First-principles data

r²SCAN-D4//ωB97X-D3(BJ) predicts that the gas-phase reaction Mo(MeCp)(CO)(NO) + Si(OH)(CH3)(OSiH3)2 → MoH(OSi(CH3)(OSiH3)2)(MeCp)(CO)(NO) (second reactant: a molecular model of a silanol beside a methyl; surface modeled: a low-k organosilicate) (remark: not checked against measurements) has an enthalpy of activation at 298 K (singlet pathway, from separated reactants) of -58.6 kJ mol⁻¹. PBEsol on HSE06 geometries predicts that the H_i–Nb_Hf center in monoclinic HfO2 (charge +1, spin 1/2, about C1 symmetry, nucleus: Hf with 7 O at 2.04 to 2.24 Å, 3.41 Å from the atom with the most spin) has a site spin magnetisation (Voronoi-cell integration) of 0.005 electrons. DFT-HSE06 predicts that Se_O in monoclinic ZrO2 (P2_1/c) (at the O site with 3 Zr neighbors (average distance 2.09 Å), spin moment 1 μB in the +1 charge state and 0 μB in the 0 charge state) (remark: it has rearranged away from the named sites; one charge is never the lowest (negative U); such barriers missed their lab check, and real ones can be far lower) has a classical electron capture barrier at charge +1 from the configuration coordinate diagram of 0.76 eV and a nonradiative electron capture barrier in the Marcus approximation, charge state +1 before capture of 1.04 eV. r²SCAN ΔSCF on r²SCAN+rVV10 geometries gives an F atom (bonded to Ge of the surface; accepting an H bond from O) of reacted XeF2 (split into Xe (with no bond to the surface) and 2 × F (on Ge)) on Ge(100)-(2×1), with one OH and one H on each dimer, and every OH on the same side of the row (coverage 0.78 per nm²) (remark: its lab check passed, but had no case like this; other products may be lower) a F 1s BE (vs. E_vac of the adsorbate-free surface, one-point calibration to experiment) of 688.96 eV. DFT-HSE06 predicts that C on Si's site next to a vacancy of O in alpha-quartz SiO2 (P3221) (net spin 0 μB at charge 0 and 1 μB at charge -1, in a metastable form at charge 0) (remark: it has rearranged away from the named sites; such values missed their lab check) has a lattice relaxation energy in charge state 0, starting from the relaxed structure of charge state -1 of 1.58 eV, an electron–phonon coupling strength (Huang–Rhys factor) in charge state 0, from the geometry of charge state -1 of 43, an energy of the effective phonon mode at charge 0, 1D configuration coordinate for the 0/-1 transition of 31 meV, a lattice relaxation energy in charge state -1, starting from the relaxed structure of charge state 0 of 1.67 eV, an electron–phonon coupling strength (Huang–Rhys factor) in charge state -1, from the geometry of charge state 0 of 38 and an energy of the effective phonon mode at charge -1, 1D configuration coordinate for the 0/-1 transition of 38 meV. optB88-vdW//rev-vdW-DF2 gives the reaction CH3C(CH2)CH2* → tmm* + H* on Al-terminated Ni2Al3(10-11) (tmm: trimethylenemethane) (remark: the same calculation in rev-vdW-DF2 missed its lab check) a forward barrier E_a,fwd, referenced to the adsorbed reactant of 0.91 eV. DFT-HSE06 gives the C_N–C_B center in hexagonal BN (at the measured lattice, charge -1, spin 1/2, about C2v symmetry, nucleus: N with 1 C at 1.42 Å and 2 B at 1.44 to 1.46 Å, 1.42 Å from the atom with the most spin, mean of 2 alike) an isotropic ¹⁴N hfcc of -6.78 MHz, an axial part b of the ¹⁴N hyperfine interaction (A∥ = a_iso + 2b) of 0.08 MHz, a quadrupolar coupling constant C_Q for nitrogen-14 of 1.79 MHz, an asymmetry parameter of the electric-field-gradient (EFG) tensor of 0.18, a site spin magnetisation (Voronoi-cell integration) of 0.009 electrons and a N_s↑ − N_s↓ in the atom's PAW sphere of -0.003 electrons. LC-ωPBE-D3(BJ)/SMD//B3LYP-D4 predicts that H3PO4-assisted hydrolysis of the Ge–Ge bond in the germanium cluster model GeH(GeH3)2-GeH3 in aqueous solution (3 more waters included explicitly, 1 mol dm⁻³ etchant, proceeds directly with no adduct) (remark: this method missed its lab check; in ωB97M-V/SMD it lies below a neighboring minimum, so is no barrier from that side) has a Gibbs energy ΔG of transition state 2 (transfer of hydrogen) relative to the infinitely separated reactants at 25 °C of 167.5 kJ mol⁻¹. DFT-r2SCAN predicts that TaAl3 (I4/mmm) (D022 structure, in biaxial tension in (110), equal strains in the plane, free along its normal) has a minimum acoustic tensor eigenvalue ρv² under 8% biaxial strain of 46.4 GPa and a minimum acoustic tensor eigenvalue ρv² under 12% biaxial strain of 32.3 GPa. rev-vdW-DF2 predicts that adsorbed N2 on a molybdenum (110) surface already covered with 1.7 ethylbenzene molecules per square nanometer (1.75 nm² cell, PhEt: ethylbenzene) (remark: this method missed its lab check on clean surfaces; the search may have missed a lower arrangement of the layer; the clean surface's cell may differ in width) has a ΔE_ads relative to the clean surface (positive = weaker adsorption) of -0.03 eV. DFT-HSE06 predicts that the Si_Hf–P_Si center in hafnon (HfSiO4) (lowest-energy structure taken separately for each charge) (remark: not checked against measurements) has a formation enthalpy change ΔH_f of the defect (q = +1, E_F = E_VBM) at -1.5% hydrostatic volumetric strain of -308 meV, a formation enthalpy change ΔH_f of the defect (q = +1, E_F = E_VBM) at +1.5% hydrostatic volumetric strain of 214 meV, a change in defect formation energy at -2% biaxial strain in the (001) plane for charge state +1, with the Fermi level at the VBM of -984 meV, a change in defect formation energy at +2% biaxial strain in the (001) plane for charge state +1, with the Fermi level at the VBM of 561 meV, a change in defect formation energy at -1% strain under uniaxial stress along [100] for charge state +1, most favorable orientation, Fermi level at the VBM of -226 meV and a change in defect formation energy at +1% strain under uniaxial stress along [100] for charge state +1, most favorable orientation, Fermi level at the VBM of 89 meV. r²SCAN molecular dynamics predicts that one impact of a neutral 25 eV H atom on monolayer WS2 (at normal incidence, trajectory 0.49 Å from the outermost S and 1.42 Å from W lying 1.6 Å below the top, 0 K substrate, depths referenced to the uppermost host atom, positive downward, negative above it) (remark: the pseudopotentials make the closest collision's repulsion too low; one trajectory, not a mean) has a depth z of the projectile 6.1 fs into the simulation of -0.13 Å, a depth z of the projectile 7.4 fs into the simulation of -0.01 Å, a depth z of the projectile 12.5 fs into the simulation of 0.20 Å, a depth z of the projectile 19.3 fs into the simulation of 0.26 Å, a depth z of the projectile 26.6 fs into the simulation of -1.47 Å and a depth z of the projectile 32.6 fs into the simulation of -3.00 Å. PBEsol on rescaled r²SCAN geometries (VASP) predicts that the He interstitial at a 3SSF(5,3) on (0001) in SiC (P6_3mc) (4H, Zhdanov sequence towards the Si face, q = 0) (remark: not checked against measurements) has a ΔE_seg, lowest-energy site close to the fault middle, negative when the guest binds of -0.005 eV. r²SCAN+rVV10 predicts that polar orthorhombic (Pca21) ZrO2 with uncompensated vacancies on 3.12% of the O sites (clamped to the polar phase's (111) plane at 0% biaxial strain, in its own lowest orientation, Zr32O62 cell) (remark: not checked against measurements) has a short lattice constant of the pseudocubic cell of 5.062 Å, a median of the three pseudocubic lattice parameters of 5.064 Å and a long-axis lattice parameter of the pseudocubic cell of 5.266 Å. optB88-vdW//rev-vdW-DF2 predicts that NiCl2* on Ni/Si-terminated NiSi(111) precovered with 6.9 Cl*/nm² (slab area 1.16 × 10⁻¹⁴ cm² per cell) (remark: the same calculation in rev-vdW-DF2 missed its lab check on clean surfaces; the layer rearranges into a higher form than its reference, and a lower one may exist; it may split as it lands) has a ΔE_ads relative to the clean surface (positive = weaker adsorption) of 1.65 eV. r²SCAN ΔSCF predicts that a Ga atom (with a share of the trapped electrons; neighbours O at 1.87, 1.90 and 1.93 Å; nearest metal Zn at 2.43 Å; 4.28 Å from the defect) at an O vacancy holding one H (charge -1; as H on metal; the missing O was bonded to 1 Ga and 3 Zn; nearest metals Zn at 1.7 Å, Zn at 1.9 Å, Ga at 2.2 Å, Zn at 2.6 Å and Ga at 3.2 Å) in amorphous Ga-Zn-O with Ga:Zn = 1:1 (remark: not checked against measurements; a learned potential made the glass; metals trap two of the electrons; without the cell's charged background, about 0.2 eV higher per unit of positive charge) has a gallium 2p core-level binding energy minus its mean value in the film without defects of -0.93 eV. DFT-PBEsol predicts that the band of the rock of CH3 bonded to Si (the 2nd highest in wavenumber of 3 such; one mode per cell) at the reacting site before the step O-H* + O-SiMe2(NMe2)* → (O)2SiMe2* + HNMe2 (earlier: SiMe2(NMe2)2 binds at O-H and loses NMe2 as HNMe2) on amorphous InGaZnO4 with 6.9 OH per nm² (1.2 nm² cell) (remark: such values missed their lab check in r2SCAN+rVV10; one small patch, and a learned potential made the glass) has a band position (harmonic approximation) of 711 cm-1. binary-encounter-Bethe (BEB) theory on G0W0 levels//ωB97X-D3(BJ) gives gaseous GeCl2(NH2) (name: amidodichlorogermanium) (remark: not checked against measurements) an electron-impact TICS at 10 eV of 0.0972 Å², an electron-impact TICS at 12 eV of 0.410 Å², an electron-impact TICS at 15 eV of 2.20 Å², an electron-impact TICS at 20 eV of 5.34 Å², an electron-impact TICS at 30 eV of 9.49 Å² and an electron-impact TICS at 50 eV of 12.6 Å². DD-PBE0 on HSE06 geometries predicts that Si on Y's site in cubic Y2O3 (Ia-3) (charge +2, spin 1/2, on the Y site with 6 O at a mean 2.28 Å, about C1 symmetry, nucleus: O with 3 Y at 2.23 to 2.34 Å, with the most spin) has a Fermi contact hyperfine coupling a_iso of ¹⁷O of -44.5 MHz, an A_dip(¹⁷O) (A∥ = A_iso + 2A_dip) of -124 MHz, a ¹⁷O nuclear quadrupole coupling e²Qq/h of -14.8 MHz and a site spin magnetisation (Voronoi-cell integration) of 0.840 electrons. harmonic transition-state theory on r²SCAN+rVV10//rev-vdW-DF2 gives the reaction Ru(CO)4* → Ru(CO)3* + CO* on Ru/Si-terminated CsCl-type RuSi(110) precovered with 6.2 CH3 per nm² (slab area 0.97 × 10⁻¹⁴ cm² per cell) (remark: the same calculation in rev-vdW-DF2 missed its lab check on clean surfaces' barriers; the surface itself rearranges; an adsorbed state may be short-lived; the layer rearranges into a higher form than its reference, and a lower one may exist; no saddle, as the path falls straight to the products; may be too fast, as any rise to the separated fragments isn't counted) a log10 k_f(200 °C) in s⁻¹ of 13.0, a log10 k_f(300 °C) in s⁻¹ of 13.1 and a log10 k_f(400 °C) in s⁻¹ of 13.1. DFT (LDA) predicts that antipolar orthorhombic (Pbca) ZrO2 where Mg occupies 3.12% of the cation sites and the O sublattice has 1.56% compensating and 3.12% uncompensated vacancies (fully relaxed, single Zr31MgO61 SQS) (remark: not checked against measurements) has a short lattice constant of the pseudocubic cell of 4.983 Å, a median of the three pseudocubic lattice parameters of 5.019 Å and a long-axis lattice parameter of the pseudocubic cell of 5.198 Å. DFT (LDA) predicts that a single layer of SnS-type SnSiSeTe with Si and Te in the upper sublayer and Sn and Se in the lower sublayer (structure relaxed starting from a polar configuration) (remark: not checked against measurements; another form is lower than the polar one) has a VB edge position relative to E_vac on the upper side of -4.270 eV and a vacuum-aligned CBM (top-side vacuum reference) of -4.002 eV. r²SCAN+rVV10 gives Zn_5/O-TiN(111) (full O layer on the next N sites) (most favorable lying-down configuration) (remark: an idealized termination) a smallest Zn-Zn separation within the cluster of 2.46 Å, a shortest interatomic distance to O in the surface of 2.08 Å, a cluster net charge from Bader analysis of 1.72 e, a Σm_Hirshfeld over the cluster atoms (spin only) of 0.0 Bohr magnetons and an adhesion energy of the cluster to the support, without cluster relaxation energy (positive = attractive) of 4.59 eV. HSE06 on r²SCAN geometries gives an O atom (bonded to 2 Ga and 2 Zn; 3.61 Å from the defect) at interstitial H (charge -1; as a hydroxyl; nearest metals Zn at 2.3 Å, Ga at 2.4 Å, Ga at 2.5 Å, Zn at 2.6 Å and Ga at 3.3 Å) in amorphous Ga-Zn-O with Ga:Zn = 2:1 (remark: such values missed their lab check; a learned potential made the glass; it may ionize in a larger cell; metals trap two of the electrons) a ¹⁷O QCC (C_Q) of 4.13 MHz. RPBE//rev-vdW-DF2 predicts that the reaction CH3CH(CH3)OH* → CH3C(CH3)OH* + H* on Ru(0001) precovered with 0.6 p-cymene per nm² (1.59 nm² cell, cymene: p-cymene) (remark: the reactant is unbound in this method, so this means little) has a forward barrier E_a,fwd, referenced to the adsorbed reactant of 1.18 eV. DD-RSH-CAM gives O on Te's site in Mg3CdTe4 (P-43m) (an ordered alloy) an O–Mg nearest-neighbour bond length for charge -2 of 1.89 Å and an off-centre displacement of the O atom at charge -2 of 1.07 Å. DFT-HSE06 predicts that an H atom in an interstitial position near the boundary between nitrided SiO2 and 4H-SiC polar faces (4.7 Å into the 4H-SiC from interface 2, the C face, (000-1), of 4H-SiC against nitrided SiO2, bonded to 1 C at charge +1, bonded to 4 Si at charge -1) (remark: one site in one model; shallow levels aren't counted; its depth differs with its charge) has an equilibrium defect charge at E_F − E_V = 0, referenced to the 4H-SiC valence band of 1 e and a stable charge state at the CBM of 4H-SiC of -1 e. LAK on r²SCAN geometries gives an O atom (bonded to 2 In and 1 Zn; to 3 In and 1 Zn without the defect; 3.67 Å from the defect) at interstitial H (charge +1; as a hydroxyl; nearest metals In at 2.6 Å, In at 2.6 Å, In at 2.6 Å, In at 2.8 Å and Zn at 2.8 Å) in amorphous In-Zn-O with In:Zn = 5:1 (remark: such values missed their lab check; a learned potential made the glass; includes a lasting rearrangement of the glass) a ¹⁷O QCC (C_Q) of 5.08 MHz. PBEsol on HSE06 geometries gives the Mg_Al–F_O center in theta-Al2O3 (charge +1, spin 1/2, on the O site with 3 Al at a mean 1.83 Å and the Al site with 6 O at a mean 1.93 Å, about C1 symmetry, nucleus: Mg with 5 O at 1.93 to 2.10 Å and 1 F at 2.13 Å, part of the defect, 2.1 Å from the atom with the most spin) (remark: HSE06, which gave the structure, may spread the hole too far; the isotropic part lacks core polarization) a ²⁵Mg isotropic hyperfine coupling constant of 1.51 MHz and an anisotropic ²⁵Mg hyperfine coupling constant b (A∥ = a + 2b) of -0.13 MHz. DFT-HSE06 gives interstitial Ag near the a-HfO2/a-InGaZn4O7 interface (interface 2, 3.7 Å into a-InGaZn4O7, charge +5: bonded to 4 O, charge +1: bonded to 3 O + 3 Zn) (remark: one site in one model; the glass itself may hold the carrier; includes a wider rearrangement of the stack; involves a charge at which the stack's own anions bond to each other; the defect moves or rebonds away from this site; not converged with the cell's size; its depth differs with its charge) a +5/+3 CTL referenced to the VBM of amorphous InGaZn4O7 of 0.85 eV, an energy from the +5/+3 transition level up to the amorphous InGaZn4O7 CBM of 1.63 eV, a +5/+3 CTL referenced to the VBM of amorphous HfO2 of 0.87 eV and an energy from the +5/+3 transition level up to the amorphous HfO2 CBM of 4.68 eV. DFT-HSE06 gives an O vacancy with added H near the interface of SiO2 on the polar faces of GaN (5.8 Å into the amorphous SiO2 from interface 1, the Ga face, (0001), of GaN against SiO2) (remark: one site in one model; not checked against measurements) a detachment energy of hydrogen as a free atom, with the charge state staying at 0 of 2.17 eV and a binding energy relative to an isolated H atom with the Fermi level at the conduction band minimum of GaN (positive = bound) of 2.72 eV. rev-vdW-DF2 predicts that the reaction Al(CH3)3* → Al(CH3)2* + CH3* on Al-terminated Al3Ti(110) precovered with 17.9 Ti per nm² (1.4 nm² cell) (remark: this method missed its lab check on clean surfaces' barriers; the surface itself rearranges; the program warned about an electronic state; an adsorbed state may be short-lived; it may split as it lands; no saddle was found on the path) has a forward barrier on the proposed reaction coordinate, measured from the adsorbed reactant of 0.08 eV.